Calculations on La2 Pd6 Sn1(10-11) (P-3m1, No. 164) (film thickness 15.4 Å) with DFT (PBEsol) yield an E$_{vac}$ − E$_F$ of 2.91 eV. With HSE12s, we obtain for Cr1 In2 Se4 (Imma, No. 74) a largest atomic spin magnetic moment of 3.658 Bohr magnetons. Calculations on the (110) surface of LaNiCu2 (P-1) (12.1 Å film) with DFT (LDA) yield a density of states within about 0.2 eV of the Fermi energy of 0.519 states/eV per atom. With hybrid DFT (HSE06), we obtain for the (10-10) surface of Mg6AuBi2 (P-62m) (6.6 Å film) an E$_{vac}$ − E$_F$ of 3.92 eV. Calculations on Rh3 Ti1(10-10) (P6$_3$/mmc, No. 194) (film thickness 9.4 Å) with DFT (PBEsol) yield a surface energy of 2.61 J m-2. Calculations on a neutral Sc-on-In antisite in Sc4In2O (I4/mmm) (35-atom cell) with DFT (r2SCAN) yield a density of states within about 0.4 eV of the Fermi energy of 0.620 states/eV per atom. Calculations on a (110) film of RhCu4Al5 (about 9 Å thick ({310} on the underlying cubic axes)) with hybrid DFT (HSE06) yield an E$_{vac}$ − E$_F$ of 4.20 eV. With r²SCAN+rVV10, we obtain for Co6 Nb1 Ti5(0 0 1) (Immm, No. 71) (film thickness 11.7 Å) a density of states within about 0.2 eV of the Fermi energy of 1.148 states/eV per atom. Calculations on Hf2 P2 Pd1(10-10) (P6$_3$/mmc, No. 194) (film thickness 13.5 Å) with DFT (r2SCAN) yield an E$_{vac}$ − E$_F$ of 3.80 eV. With DFT (r2SCAN), we obtain for a neutral indium antisite on the zinc site in Al1 In1 O4 Zn1 (Cmcm, No. 63) (28-atom simulation cell) an average displacement of first-nearest-neighbor atoms away from the defect site of 0.100 angstrom and a largest atomic shift in the host crystal of 0.169 angstrom. Calculations on a neutral S vacancy (site 3 of 3) in Ba6PtS5 (C2/m) (36-atom cell) with DFT (r2SCAN) yield a calculated widest gap in the density of states around E$_F$ of 2.431 eV and a calculated gap between the highest occupied and lowest unoccupied levels of 0.240 eV. Calculations on a neutral gallium vacancy in Ga1 In2 Se1 Te2 (I4mm, No. 107) (30-site supercell, all Δμ = 0 relative to the elemental phases) with DFT (PBEsol) yield a defect formation energy of 0.21 eV. With TASK, we obtain for a substitutional cadmium impurity at the indium site (6-fold site) in Ba2 In2 O5 (Pmm2, No. 25) (12.5% Cd doping) (remark: doubtful: the moment doesn't fit the electron count, so bands are partly filled on this k-mesh) a total spin moment m$_s$ of the cell of 0.555 Bohr magnetons and a largest atomic spin magnetic moment of 0.087 Bohr magnetons. Calculations on Cu1 O1 S1 Sc1 (P4/nmm, No. 129) with hybrid DFT (HSE06) yield an a-axis length of 3.630 angstrom, a lattice parameter c of 8.303 angstrom, a calculated density of 4.751 g/cc, an average nearest-neighbor distance ⟨d$_{NN}$⟩ of 2.240 angstrom and a shortest interatomic distance d$_{min}$ of 2.077 angstrom. Calculations on a substitutional silicon impurity at the aluminum site in Ag1 Al1 La4 Zn2 (R-3m, No. 166) (1 of 4 replaced) with r²SCAN+D3(BJ)-ATM+SOC (remark: doubtful: it includes the strain energy of another functional's geometry) yield a substitution energy E$_{sub}$ of -0.56 eV. With hybrid DFT (HSE06), we obtain for Ba2 Ga3 Sn5 (P-4m2, No. 115) a density of states within about 0.4 eV of the Fermi energy of 0.356 states/eV per atom. Calculations on B1 Mn2(1 0 0) (I4/mcm, No. 140) (film thickness 10.0 Å) with DFT (PBEsol) (remark: doubtful) yield an average nearest-neighbor distance ⟨d$_{NN}$⟩ of 2.093 angstrom, a slab thickness d between the centres of the outermost atoms of 9.120 angstrom and a shortest interatomic distance d$_{min}$ of 2.035 angstrom. Calculations on a substitutional chlorine impurity at the sulfur site in S1 Sb3 Sc5 (P-31m, No. 162) (1 of 6 replaced) with SCAN+rVV10 (remark: doubtful: it includes the strain energy of another functional's geometry) yield a substitution energy E$_{sub}$ of 0.79 eV. With DFT (PBEsol), we obtain for a slab cut parallel to the (110) plane of Al1 Fe1 Hf1 Rh1 (≈9 Å thick, Al → Ga substitution at the outermost Al sites) a net spin moment of 0.18 μB/atom. With vdW-DF3-opt2, we obtain for Ca2 Sr1 Te3(0 0 1) (Immm, No. 71) (film thickness 20.4 Å) a surface energy of 0.80 J m-2. With rVV10, we obtain for a two-dimensional crystal of Ce1 H2 O6 P2 (P-3m1, No. 164) (1 ML) a calculated band-gap energy of 1.34 eV. Calculations on a neutral lanthanum vacancy in Fe1 La2 Li1 O6 (R-3, No. 148) (40-site supercell, all Δμ = 0 relative to the elemental phases) with DFT (r2SCAN) (remark: not the ground state) yield a defect formation energy of 13.78 eV. With MS0, we obtain for S2 Si1 (C2, No. 5) a calculated widest gap in the density of states around E$_F$ of 3.152 eV and a calculated gap between the highest occupied and lowest unoccupied levels of 3.152 eV. With DFT (PBEsol), we obtain for Al2 As2 In1 N1(11-20) (P3m1, No. 156) (film thickness 9.6 Å) an ionization potential (IP) of 5.22 eV. With hybrid DFT (HSE06), we obtain for the (001) surface of Sc3GeS2 (Immm) (11.2 Å film) a calculated band-gap energy of 0.00 eV. With hybrid DFT (HSE06), we obtain for La1 Mg2 Y2(0 0 1) (Cmcm, No. 63) (film thickness 11.0 Å) a density of states within about 0.2 eV of the Fermi energy of 0.992 states/eV per atom. With HISS, we obtain for a neutral palladium self-interstitial in Lu1 Pd2 Si2 (I4/mmm, No. 139) (25-atom simulation cell) a density of states within about 0.4 eV of the Fermi energy of 0.335 states/eV per atom. With DFT (PBEsol), we obtain for Y5GeTe4 (I4/m) a B$_0$ of 67 GPa. Calculations on a slab cut parallel to the (101) plane of Au1 Fe2 Zr3 (thickness: approx. 9 Å, indexing: ordered cell, substitution: Mn for outermost Fe) with DFT (PBEsol) yield an average nearest-neighbor distance ⟨d$_{NN}$⟩ of 2.699 angstrom, a thickness between the outermost atoms of 8.128 angstrom and a separation between a replacement atom and the closest atom in the rest of the thin film of 2.700 angstrom. Calculations on the (100) surface of Sr2HfS4 (Pbam) (14.6 Å film) with DFT (PBEsol) yield an electron affinity χ of 3.63 eV. Calculations on the (10-11) surface of Ta7Ni6 (R-3m) (8.3 Å film) with DFT (r2SCAN) yield a calculated band-gap energy of 0.00 eV. With hybrid DFT (HSE06), we obtain for Mn1 Te2(0 0 1) (Pa-3, No. 205) (film thickness 12.6 Å) (remark: doubtful: the run may have ended in a false, metastable or unconverged electronic or spin state) a largest atomic spin magnetic moment of 4.225 Bohr magnetons.